Relaxed structures from a DFT study of cyclo[CCHCHCHCH] adsorbed on Ni-terminated δ-Ni2Si(100) (axes b < a < c) precovered with 15.3 Si per nm²

They can include metastable forms and reference structures, such as a clean host or a free molecule. Learned potentials proposed many of the starting structures, and made any amorphous part.

A slab (C5H4Ni48Si40), relaxed in rev-vdW-DF2 with the first 32 atoms held:
97
Lattice="10.2355 0 0 -0.551 10.2207 0 0 0 27.5" pbc="T T F"
Ni 0.311 1.679 6
Ni 7.85 4.234 6
Ni 5.154 6.789 6
Ni 2.457 9.344 6
Ni 4.737 0.949 6.646
Ni 2.041 3.504 6.646
Ni 9.58 6.059 6.646
Ni 6.883 8.614 6.646
Si 9.008 0.055 6.872
Si 6.311 2.61 6.872
Si 3.615 5.165 6.872
Si 0.918 7.72 6.872
Si 2.542 1.332 7.232
Si -0.155 3.887 7.232
Si 7.384 6.443 7.232
Si 4.687 8.998 7.232
Ni 8.507 2.226 7.459
Ni 5.81 4.782 7.459
Ni 3.114 7.337 7.459
Ni 0.417 9.892 7.459
Ni 6.777 0.401 8.104
Ni 4.081 2.956 8.104
Ni 1.384 5.511 8.104
Ni 8.923 8.067 8.104
Ni 0.762 2.154 8.508
Ni 8.3 4.709 8.508
Ni 5.604 7.264 8.508
Ni 2.907 9.819 8.508
Ni 9.268 0.329 9.154
Ni 6.571 2.884 9.154
Ni 3.874 5.439 9.154
Ni 1.178 7.994 9.154
Si 5.006 1.234 9.32
Si 2.302 3.781 9.277
Si 9.85 6.343 9.343
Si 7.156 8.89 9.304
Si 8.773 2.492 9.732
Si 6.059 5.069 9.694
Si 3.371 7.628 9.699
Si 0.687 10.163 9.694
Ni 2.809 1.6 9.909
Ni 0.107 4.167 9.909
Ni 7.656 6.72 9.91
Ni 4.952 9.28 9.895
Ni 7.268 0.869 10.632
Ni 4.527 3.484 10.649
Ni 1.889 6.041 10.666
Ni 9.432 8.595 10.678
Ni 7.749 4.196 11.026
Ni 0.225 1.513 11.137
Ni 5.042 6.709 11.074
Ni 2.314 9.213 11.187
Ni 1.99 3.459 11.513
Ni 4.67 0.896 11.602
Ni 9.53 5.932 11.618
Ni 6.891 8.55 11.58
Si 6.21 2.542 11.925
Si 0.832 7.596 12.042
Si 2.442 1.283 12.132
Si -0.19 3.771 12.146
Si 3.53 5.09 12.092
Si 7.314 6.345 12.128
Si 4.68 8.924 12.105
Si 8.39 10.194 12.097
Ni 8.396 2.288 12.524
Ni 5.787 4.723 12.637
Ni 3.168 7.314 12.78
Ni 0.377 9.899 12.875
Ni 6.712 0.321 13.098
Ni 3.861 2.921 13.129
Ni 1.363 5.345 13.098
Ni 8.912 7.852 13.123
Si 2.489 9.325 13.656
Si 0.04 1.558 13.848
Si 5.174 6.704 13.759
Si 4.622 0.818 14.144
Si 9.074 5.657 14.148
Si 6.786 8.466 14.072
Si 1.735 3.23 14.212
Si 7.434 3.886 14.212
Si 0.308 8.536 14.74
Si 8.09 1.654 14.79
Si 5.112 4.138 14.84
Si 2.056 6.822 14.805
Si 6.503 0.032 15.51
Si 0.657 4.976 15.459
Si 3.63 2.455 15.564
Si 8.525 7.628 15.553
C 4.783 5.845 15.685
C 3.439 6.439 16.131
C 5.716 6.331 16.636
H 2.906 5.615 16.668
H 6.738 5.967 16.737
C 3.799 7.43 17.17
C 5.134 7.327 17.468
H 3.077 8.087 17.655
H 5.671 7.895 18.225

A slab (C5H4Ni48Si40), relaxed in rev-vdW-DF2 with the first 32 atoms held:
97
Lattice="10.2355 0 0 -0.551 10.2207 0 0 0 27.5" pbc="T T F"
Ni 0.311 1.679 6
Ni 7.85 4.234 6
Ni 5.154 6.789 6
Ni 2.457 9.344 6
Ni 4.737 0.949 6.646
Ni 2.041 3.504 6.646
Ni 9.58 6.059 6.646
Ni 6.883 8.614 6.646
Si 9.008 0.055 6.872
Si 6.311 2.61 6.872
Si 3.615 5.165 6.872
Si 0.918 7.72 6.872
Si 2.542 1.332 7.232
Si -0.155 3.887 7.232
Si 7.384 6.443 7.232
Si 4.687 8.998 7.232
Ni 8.507 2.226 7.459
Ni 5.81 4.782 7.459
Ni 3.114 7.337 7.459
Ni 0.417 9.892 7.459
Ni 6.777 0.401 8.104
Ni 4.081 2.956 8.104
Ni 1.384 5.511 8.104
Ni 8.923 8.067 8.104
Ni 0.762 2.154 8.508
Ni 8.3 4.709 8.508
Ni 5.604 7.264 8.508
Ni 2.907 9.819 8.508
Ni 9.268 0.329 9.154
Ni 6.571 2.884 9.154
Ni 3.874 5.439 9.154
Ni 1.178 7.994 9.154
Si 5.002 1.23 9.314
Si 2.3 3.788 9.3
Si 9.852 6.338 9.336
Si 7.151 8.888 9.284
Si 8.785 2.485 9.725
Si 6.054 5.064 9.731
Si 3.367 7.628 9.693
Si 0.687 10.161 9.693
Ni 2.798 1.604 9.902
Ni 0.114 4.168 9.923
Ni 7.656 6.721 9.896
Ni 4.947 9.274 9.895
Ni 7.266 0.859 10.614
Ni 4.502 3.455 10.611
Ni 1.889 6.061 10.696
Ni 9.427 8.593 10.665
Ni 7.832 4.201 10.985
Ni 0.255 1.53 11.135
Ni 5.017 6.734 11.11
Ni 2.317 9.213 11.188
Ni 6.881 8.565 11.545
Ni 4.675 0.884 11.596
Ni 1.982 3.504 11.568
Ni 9.547 5.971 11.607
Si 6.229 2.516 11.88
Si 2.458 1.305 12.119
Si 3.54 5.097 12.071
Si 7.315 6.369 12.114
Si 0.814 7.629 12.062
Si 4.673 8.924 12.11
Si 8.392 10.197 12.074
Si -0.2 3.808 12.17
Ni 5.842 4.688 12.427
Ni 8.417 2.27 12.484
Ni 3.167 7.312 12.82
Ni 0.377 9.923 12.859
Ni 6.734 0.282 13.099
Ni 3.934 2.911 13.097
Ni 8.839 7.881 13.097
Ni 1.299 5.424 13.222
Si 2.505 9.396 13.639
Si 0.055 1.579 13.848
Si 5.13 6.562 13.77
Si 7.484 3.889 14.112
Si 6.71 8.389 14.096
Si 4.66 0.881 14.157
Si 1.798 3.231 14.18
Si 9.119 5.676 14.207
Si 5.219 4.344 14.704
Si 1.94 7.089 14.729
Si 0.15 8.621 14.725
Si 8.081 1.651 14.764
Si 6.495 0.018 15.509
Si 3.734 2.656 15.53
Si 0.638 4.778 15.493
Si 8.437 7.596 15.57
H 3.635 6.107 16.251
C 2.714 6.674 16.457
C 1.452 5.919 16.743
C 2.763 7.755 17.443
H 3.585 8.464 17.541
C 0.818 6.588 17.779
H -0.177 6.359 18.161
C 1.63 7.69 18.217
H 1.369 8.375 19.023

A slab (C5H4Ni48Si40), relaxed in rev-vdW-DF2 with the first 32 atoms held:
97
Lattice="10.2355 0 0 -0.551 10.2207 0 0 0 27.5" pbc="T T F"
Ni 0.311 1.679 6
Ni 7.85 4.234 6
Ni 5.154 6.789 6
Ni 2.457 9.344 6
Ni 4.737 0.949 6.646
Ni 2.041 3.504 6.646
Ni 9.58 6.059 6.646
Ni 6.883 8.614 6.646
Si 9.008 0.055 6.872
Si 6.311 2.61 6.872
Si 3.615 5.165 6.872
Si 0.918 7.72 6.872
Si 2.542 1.332 7.232
Si -0.155 3.887 7.232
Si 7.384 6.443 7.232
Si 4.687 8.998 7.232
Ni 8.507 2.226 7.459
Ni 5.81 4.782 7.459
Ni 3.114 7.337 7.459
Ni 0.417 9.892 7.459
Ni 6.777 0.401 8.104
Ni 4.081 2.956 8.104
Ni 1.384 5.511 8.104
Ni 8.923 8.067 8.104
Ni 0.762 2.154 8.508
Ni 8.3 4.709 8.508
Ni 5.604 7.264 8.508
Ni 2.907 9.819 8.508
Ni 9.268 0.329 9.154
Ni 6.571 2.884 9.154
Ni 3.874 5.439 9.154
Ni 1.178 7.994 9.154
Si 5.003 1.227 9.306
Si 2.3 3.787 9.283
Si 9.843 6.346 9.345
Si 7.153 8.888 9.3
Si 8.776 2.483 9.731
Si 6.054 5.073 9.724
Si 3.365 7.622 9.695
Si 0.695 10.16 9.694
Ni 2.803 1.608 9.895
Ni 0.108 4.174 9.896
Ni 7.649 6.725 9.927
Ni 4.944 9.268 9.899
Ni 7.252 0.846 10.61
Ni 4.513 3.469 10.613
Ni 1.88 6.043 10.666
Ni 9.442 8.598 10.69
Ni 7.818 4.211 10.985
Ni 0.264 1.539 11.112
Ni 5.01 6.726 11.129
Ni 2.33 9.2 11.202
Ni 1.993 3.501 11.545
Ni 4.684 0.89 11.583
Ni 9.489 6.015 11.62
Ni 6.882 8.557 11.565
Si 6.225 2.526 11.88
Si 2.479 1.315 12.112
Si 10.009 3.8 12.108
Si 3.543 5.097 12.069
Si 0.829 7.611 12.055
Si 4.658 8.915 12.114
Si 8.395 10.192 12.072
Si 7.304 6.396 12.175
Ni 8.409 2.244 12.427
Ni 5.859 4.696 12.488
Ni 0.394 9.959 12.819
Ni 3.146 7.298 12.853
Ni 6.734 0.251 13.094
Ni 3.965 2.909 13.099
Ni 1.201 5.4 13.097
Ni 8.854 7.987 13.203
Si 2.497 9.386 13.669
Si 0.08 1.638 13.786
Si 5.067 6.527 13.847
Si 4.671 0.866 14.15
Si 1.824 3.313 14.107
Si 7.521 3.833 14.12
Si 9.221 5.559 14.207
Si 6.618 8.368 14.171
Si 8.103 1.597 14.712
Si 1.81 7.008 14.687
Si 0.241 8.776 14.732
Si 5.257 4.324 14.768
Si 6.488 0.039 15.535
Si 3.715 2.647 15.509
Si 8.216 7.272 15.452
Si 0.939 5.005 15.577
C -0.352 9.207 16.422
H 0.135 1.131 16.905
C 9.151 8.034 17.015
C 10.062 0.108 17.123
H 9.792 7.18 17.305
C 8.363 8.608 18.125
C 8.602 9.952 18.182
H 7.738 8.027 18.801
H 8.721 0.426 18.902

A slab (C5H4Ni48Si40), relaxed in rev-vdW-DF2 with the first 32 atoms held:
97
Lattice="10.2355 0 0 -0.551 10.2207 0 0 0 27.5" pbc="T T F"
Ni 0.311 1.679 6
Ni 7.85 4.234 6
Ni 5.154 6.789 6
Ni 2.457 9.344 6
Ni 4.737 0.949 6.646
Ni 2.041 3.504 6.646
Ni 9.58 6.059 6.646
Ni 6.883 8.614 6.646
Si 9.008 0.055 6.872
Si 6.311 2.61 6.872
Si 3.615 5.165 6.872
Si 0.918 7.72 6.872
Si 2.542 1.332 7.232
Si -0.155 3.887 7.232
Si 7.384 6.443 7.232
Si 4.687 8.998 7.232
Ni 8.507 2.226 7.459
Ni 5.81 4.782 7.459
Ni 3.114 7.337 7.459
Ni 0.417 9.892 7.459
Ni 6.777 0.401 8.104
Ni 4.081 2.956 8.104
Ni 1.384 5.511 8.104
Ni 8.923 8.067 8.104
Ni 0.762 2.154 8.508
Ni 8.3 4.709 8.508
Ni 5.604 7.264 8.508
Ni 2.907 9.819 8.508
Ni 9.268 0.329 9.154
Ni 6.571 2.884 9.154
Ni 3.874 5.439 9.154
Ni 1.178 7.994 9.154
Si 5.006 1.235 9.291
Si 2.31 3.792 9.318
Si 9.849 6.328 9.33
Si 7.152 8.88 9.273
Si 8.761 2.515 9.731
Si 6.068 5.062 9.668
Si 3.385 7.604 9.721
Si 0.681 10.181 9.69
Ni 2.82 1.621 9.897
Ni 0.115 4.154 9.937
Ni 7.65 6.703 9.924
Ni 4.958 9.277 9.875
Ni 7.244 0.912 10.619
Ni 9.398 8.582 10.64
Ni 4.557 3.538 10.703
Ni 1.909 5.994 10.675
Ni 0.241 1.595 11.113
Ni 7.693 4.2 11.091
Ni 5.077 6.621 11.098
Ni 2.336 9.252 11.1
Ni 6.902 8.539 11.539
Ni 4.715 0.887 11.56
Ni 2.018 3.502 11.585
Ni 9.546 5.93 11.584
Si 0.816 7.619 11.935
Si 8.935 0.008 11.983
Si 6.21 2.56 11.995
Si 2.473 1.306 12.096
Si 4.709 8.885 12.082
Si -0.175 3.808 12.201
Si 3.568 5.071 12.211
Si 7.295 6.317 12.16
Ni 8.422 2.299 12.546
Ni 3.13 7.303 12.62
Ni 0.341 9.929 12.724
Ni 5.796 4.742 12.913
Ni 6.798 0.299 13.071
Ni 8.88 7.776 13.099
Ni 3.928 2.857 13.161
Ni 1.319 5.422 13.22
Si 2.452 9.332 13.487
Si 0.085 1.532 13.846
Si 5.019 6.76 13.897
Si 4.685 0.657 13.99
Si 6.751 8.408 14.004
Si 7.602 3.876 14.222
Si 1.831 3.154 14.254
Si 9.245 5.683 14.347
Si 1.92 7.214 14.604
Si 0.106 8.728 14.671
Si 8.136 1.598 14.79
Si 5.276 3.804 15.04
Si 3.715 2.094 15.512
Si 0.946 4.931 15.53
Si 5.983 10.199 15.485
Si 8.441 7.657 15.562
C 4.417 6.555 15.747
C 4.443 5.103 16.097
C 2.997 7.03 16.138
H 5.204 7.105 16.302
C 3.345 4.772 16.844
C 2.299 5.814 16.81
H 2.999 7.935 16.764
H 3.167 3.793 17.292
H 1.758 6.027 17.743

A slab (C5H4Ni48Si40), relaxed in rev-vdW-DF2 with the first 32 atoms held:
97
Lattice="10.2355 0 0 -0.551 10.2207 0 0 0 27.5" pbc="T T F"
Ni 0.311 1.679 6
Ni 7.85 4.234 6
Ni 5.154 6.789 6
Ni 2.457 9.344 6
Ni 4.737 0.949 6.646
Ni 2.041 3.504 6.646
Ni 9.58 6.059 6.646
Ni 6.883 8.614 6.646
Si 9.008 0.055 6.872
Si 6.311 2.61 6.872
Si 3.615 5.165 6.872
Si 0.918 7.72 6.872
Si 2.542 1.332 7.232
Si -0.155 3.887 7.232
Si 7.384 6.443 7.232
Si 4.687 8.998 7.232
Ni 8.507 2.226 7.459
Ni 5.81 4.782 7.459
Ni 3.114 7.337 7.459
Ni 0.417 9.892 7.459
Ni 6.777 0.401 8.104
Ni 4.081 2.956 8.104
Ni 1.384 5.511 8.104
Ni 8.923 8.067 8.104
Ni 0.762 2.154 8.508
Ni 8.3 4.709 8.508
Ni 5.604 7.264 8.508
Ni 2.907 9.819 8.508
Ni 9.268 0.329 9.154
Ni 6.571 2.884 9.154
Ni 3.874 5.439 9.154
Ni 1.178 7.994 9.154
Si 5.002 1.228 9.311
Si 2.301 3.788 9.296
Si 9.851 6.339 9.321
Si 7.147 8.89 9.281
Si 8.785 2.483 9.727
Si 6.049 5.068 9.734
Si 3.364 7.624 9.688
Si 0.693 10.156 9.7
Ni 2.798 1.604 9.901
Ni 0.115 4.17 9.911
Ni 7.653 6.722 9.888
Ni 4.939 9.267 9.906
Ni 7.26 0.856 10.607
Ni 4.503 3.456 10.608
Ni 1.895 6.062 10.704
Ni 9.423 8.59 10.659
Ni 7.826 4.199 10.986
Ni 0.257 1.524 11.143
Ni 4.975 6.714 11.142
Ni 2.315 9.171 11.223
Ni 6.847 8.555 11.535
Ni 4.672 0.864 11.587
Ni 1.984 3.498 11.559
Ni 9.523 5.984 11.577
Si 6.221 2.503 11.881
Si 2.466 1.297 12.119
Si 10.027 3.811 12.147
Si 3.526 5.087 12.101
Si 7.289 6.366 12.105
Si 0.796 7.613 12.076
Si 4.636 8.892 12.129
Si 8.38 10.184 12.059
Ni 5.845 4.676 12.437
Ni 8.418 2.262 12.465
Ni 0.379 9.923 12.846
Ni 3.138 7.27 12.93
Ni 6.729 0.269 13.088
Ni 3.948 2.899 13.084
Ni 8.79 7.888 13.069
Ni 1.219 5.408 13.196
Si 2.489 9.379 13.687
Si 0.082 1.596 13.836
Si 5.104 6.515 13.847
Si 4.663 0.862 14.137
Si 7.564 3.883 14.101
Si 6.665 8.368 14.081
Si 1.827 3.281 14.164
Si 9.202 5.707 14.223
Si 8.099 1.622 14.74
Si 5.288 4.276 14.691
Si 0.075 8.642 14.694
Si 1.818 7.075 14.771
Si 6.499 0.012 15.506
Si 3.759 2.628 15.516
Si 8.388 7.601 15.549
Si 0.732 4.831 15.613
C 1.86 6.263 16.471
H 3.902 5.268 16.581
C 3.088 5.751 17.108
H 0.128 7.354 17.482
C 1.099 6.877 17.585
C 3.041 6.027 18.447
C 1.809 6.714 18.742
H 3.816 5.78 19.171
H 1.497 7.052 19.729
